DFT results

According to r2SCAN+rVV10, the etch step (*Ge)GeH2(OH) + HCl(g) → *GeH + GeH2Cl(OH)(g) (HCl breaking the last Ge-Ge back bond) on Ge(111):H (1 H per top Ge) (in-plane cell area of 1.25 nm²) (remark: its k-points omit Γ, so the gap may be too wide) has a slab HOMO energy vs. vacuum before the reaction step of -4.89 eV, a lowest unoccupied orbital energy of the initial slab on the absolute vacuum scale of -3.41 eV and a position of the slab's highest occupied electronic level after the step and loss of any gaseous product (vacuum level set to zero) of -4.69 eV.

At the HSE06 ΔSCF on r2SCAN geometries level, an O atom (neighbours Ga at 1.83 Å (which has 4 O), Zn at 1.95 Å (4 O), In at 2.08 Å (6 O); 1.52 Å from the defect) at an O vacancy (charge +2; the missing O was bonded to 2 In and 1 Ga; nearest metals Ga at 2.2 Å, In at 2.3 Å, In at 2.4 Å, Zn at 3.0 Å and In at 3.0 Å) in In-Ga-Zn oxide (amorphous, 4:1:1 metal atomic ratio) (remark: not checked against measurements; a learned potential made the glass; includes a lasting rearrangement of the glass; without the cell's charged background, about 0.2 eV higher per unit of positive charge) shows an O 1s core-level binding energy shift relative to the O average in the defect-free film of 0.47 eV.

At the r2SCAN+rVV10 level, a shorted capacitor of polar (Pca21) Hf0.5Zr0.5O2 (001) between Ti-ended TiN(111) electrodes (8 cation planes thick, ordered alloy, rock-salt TiN strained to fit the film, abrupt single-domain model, polarization counted from cubic fluorite, with Mo in place of the metal of the electrode's first plane at its top interface, polarized toward the top interface, at the interface that the polarization points toward) (remark: not checked against measurements) shows an interfacial Zr–Mo contact density (Zr in the film, Mo in the electrode) of 12.6 per nm², a shortest contact distance between film Zr and electrode Mo atoms of 2.80 angstrom and an interatomic distance averaged over Zr(film)···Mo(electrode) contacts of 3.15 angstrom.

According to HSE06 ΔSCF on r2SCAN geometries, a Zn atom (neighbours O at 1.85, 1.86, 2.13 and 2.15 Å; nearest metal Zn at 2.77 Å; 2.11 Å from the defect) at an O vacancy (charge +2; the missing O was bonded to 1 In and 2 Zn; nearest metals Zn at 2.0 Å, Zn at 2.1 Å, In at 2.2 Å, Zn at 3.4 Å and Zn at 3.6 Å) in In-Zn-O in the amorphous phase (In:Zn at. ratio 1:1) (remark: not checked against measurements; a learned potential made the glass; without the cell's charged background, about 0.2 eV higher per unit of positive charge) has a Zn 2p core-level binding energy shift relative to the Zn average in the defect-free film of 0.27 eV.

At the HSE level, an O vacancy with added H near the interface of SiO2 on Si(001) (5.3 Å into the amorphous SiO2 from interface 1) (remark: one site in one model; the defect moves or rebonds away from this site; not checked against measurements) shows an energy gained by binding H, relative to interstitial H 2.3 Å into a-SiO2, for E_F at the Si conduction-band edge of -0.19 eV.

According to HSE06 on r2SCAN geometries (VASP), Zn on Al's site at the intrinsic stacking fault on (111) in AlN [F-43m] (charge -1, relative to its site in the bulk on the polar fault's lower-energy side) (remark: not checked against measurements; uncertain by about 0.02 eV from the potential step across the fault) has a site energy at 0.3 Å from the fault center toward the cation face (hexagonal stacking) of 0.371 eV, a site energy at 2.2 Å from the fault center toward the anion face (hexagonal stacking) of 0.087 eV and a relative defect energy ΔE at a cubic (k) site 4.7 Å from the fault mid-plane towards the anion-polar face of -0.013 eV.

According to RPBE//r2SCAN+rVV10, the ligand transfer F* + AlCl(CH3)2 → CH3* + AlFCl(CH3), which hands CH3 to a top Sc atom (originally bonded to 5 F; already with 1 CH3 in place of as many F) on ScF3(100) slab at its fivefold-coordinated site (cell area 1.62 nm²) (remark: not checked against measurements; a state may be metastable) has a reaction energy from the separated reactants to the separated products, in the surface's lowest form found of 1.21 eV.

According to DD-PBE0 on HSE06 geometries, Cd on Zr's site in monoclinic ZrO2 [P21/c] (charge -1, spin 1/2, about C1 symmetry, nucleus: Cd with 7 O at 2.16 to 2.48 Å, part of the defect, 2.48 Å from the atom with the most spin) (remark: this charge is never the stable one; the isotropic part lacks core polarization) has an isotropic part of the hyperfine interaction with cadmium-111 of 131 MHz and a ¹¹¹Cd dipolar hyperfine constant A_dip (A∥ = A_iso + 2A_dip) of -11.2 MHz.

According to DD-PBE0 on HSE06 geometries, a complex of a substitutional N impurity at the O site and a substitutional Ti impurity at the Hf site in monoclinic HfO2 (charge 0, spin 1/2, on the O site with 3 Hf at a mean 2.08 Å, about C1 symmetry, nucleus: Hf with 6 O at 2.04 to 2.24 Å and 1 N at 2.16 Å, 2.16 Å from the atom with the most spin) (remark: this charge is never the stable one) has a spin density integrated over the atom's Voronoi cell of 0.004 electrons.

At the r2SCAN molecular dynamics level, the recoil ejection of W from the surface of initially bare W(110), then modified (added O: 10.6 per nm²) (kick along the outward normal to the W atom, which has 10 W-W and 3 W-O bonds to the surface and lies 1.16 Å below the highest atom, 0.85 nm² cell at 0 K) (remark: this method missed its lab check on differences between elements' cohesive energies; the free atom's calculated spin isn't the real one's; it probably has to squeeze past another atom) shows a threshold recoil energy of 17.5 eV and a threshold recoil energy normalized to the frozen-atom removal energy of 1.39.

At the PBEsol on HSE06 geometries level, a substitutional Ir impurity at the Ga site in GaN (charge -1, spin 3/2, about C3v symmetry, nucleus: Ga with 4 N at 1.90 to 1.97 Å, 3.15 Å from the atom with the most spin, mean of 3 alike) (remark: the isotropic part lacks core polarization) shows an isotropic hyperfine parameter a(⁶⁹Ga) of 16.2 MHz and a ⁶⁹Ga anisotropic hyperfine parameter b (A∥ = a + 2b) of -0.98 MHz.

According to RPBE, H diffusion along the Σ11 (332)[1-10] symmetric tilt grain boundary in bcc Mo (remark: the same calculation in r2SCAN missed its lab check) has a Q = E_f + E_m along [1-10] (E_f = 0 if no defect must form) of 0.71 eV, a Q = E_f + E_m along [11-3] (E_f = 0 if no defect must form) of 0.24 eV, an activation energy in the easiest direction minus the bulk value of 0.09 eV and an activation energy in the easiest direction minus the bulk value, plus the segregation energy of -0.68 eV.